{"formula": "amorphous HfO2 with 6.7 OH per nm²", "case": "C atom (bonded to H and 2 C; one of 5 alike) of intact adsorbed aniline, coverage 0.84 per nm²", "xc": "r2SCAN on r2SCAN+rVV10 geometries", "remark": "one small patch, and a learned potential made the glass", "ground-state QTAIM charge of C [e]": -0.06, "Q_Bader of C (final state, incl. core-hole charge) [e]": -1.24, "gain in QTAIM electron population of the adsorbate due to the core hole (exaggerates the charge transfer)": 0.12, "spread of initial-state C 1s binding-energy shifts over like sites (maximum minus minimum) [eV]": 0.19}
{"formula": "second intermediate in the aqueous cleavage of the Si-O bond of Si(OH)3-OZr(OH)3 (a cluster model of a silicate of Zr) by HF with H3O⁺", "case": "3 further explicit waters, etchant at 1 mol/L, its parts already together, associative path; at this point: adduct", "xc": "ωB97M-V/SMD//B3LYP-D4", "WBI(Si–O_leaving)": 0.47, "IAO charge on the central Si atom [e]": 1.93, "intrinsic atomic orbital (IAO) charge of the departing oxygen [e]": -0.84, "Wiberg bond index of the newly formed Si–F bond": 0.51}
{"formula": "the aqueous half-reaction [Cu(C3H6NO3)(H2O)4]⁺ + e⁻ ⇌ [Cu(C3H6NO3)(H2O)2] + 2 H2O", "case": "ligand, in any protonation state: L-serinate", "xc": "ωB97M-V/C-PCM//B3LYP-D4 with no outer waters and a literature proton hydration energy", "remark": "the same calculation in ωB97M-V/SMD missed its lab check; a structure keeps a stray imaginary mode", "standard electrode potential relative to the standard hydrogen electrode (SHE) [V]": 0.23}
{"formula": "amorphous In-Ga-Zn oxide (In:Ga:Zn = 2:2:1)", "case": "O atom (bonded to 1 In, 1 Ga and 2 Zn; 3.64 Å from the defect) at interstitial H (charge +1; as a hydroxyl; nearest metals Ga at 2.2 Å, Ga at 2.5 Å, Ga at 2.7 Å, In at 2.8 Å and Ga at 3.3 Å)", "xc": "HSE06 on r2SCAN geometries", "remark": "such values missed their lab check; a learned potential made the glass; the sign means little, as η is near 1", "¹⁷O quadrupolar coupling constant C_Q [MHz]": -3.87}
{"formula": "fcc Rh(111)/rocksalt TiN(001)/fcc Rh(111) heterostructure with a TiN thickness of 6 atomic planes", "case": "listed from the bottom up, matched at 16:11:16 surface cells, strained by up to 1.6%, each crystal's close-packed rows turned from the last one's by 4° then 4°, the two leads twinned", "xc": "PBEsol + Landauer transport", "remark": "the same calculation in r2SCAN missed its lab check on sharp joins of pure metals; an idealized interface; its magnetic state is unsure", "spin-up specific resistance [fΩ m²]": 7.62, "spin-down areal resistance [fΩ m²]": 7.62}
{"formula": "CH₃C(C)OH* → CH₂C(C)OH* + H* on Cu(111)", "xc": "harmonic transition-state theory on r2SCAN+rVV10//rev-vdW-DF2", "remark": "the same calculation in rev-vdW-DF2 missed its lab check on barriers", "log10(kf/s⁻¹) at 200 °C": -3.2, "log10(kf/s⁻¹) at 300 °C": -0.4, "log10(kf/s⁻¹) at 400 °C": 1.5, "log10(k_rev/s⁻¹) at 300 °C, per site at unit coverages": 7.6}
{"formula": "aqueous conversion of [Ti(NH3)(OH)4] (trigonal bipyramidal, singlet) to [TiO(NH3)(OH)2] (tetrahedral, singlet)", "case": "balanced by liquid water", "xc": "r2SCAN-D4/SMD//B3LYP-D4 with no outer waters", "remark": "not checked against measurements", "standard Gibbs energy change at 25 °C [kJ/mol]": 20.0}
{"formula": "SiBr₂CH₃* dissociation into SiBrCH₃* and Br* on the Si-terminated C49-TiSi₂(021) surface (a < c < b)", "xc": "harmonic transition-state theory on r2SCAN+rVV10//rev-vdW-DF2", "remark": "the same calculation in rev-vdW-DF2 missed its lab check on barriers; no saddle, as the path falls straight to the products", "log10(kf/s⁻¹) at 200 °C": 8.4, "log10(kf/s⁻¹) at 300 °C": 9.2, "log10(kf/s⁻¹) at 400 °C": 9.8, "log10(k_rev/s⁻¹) at 300 °C, per site at unit coverages": 2.9}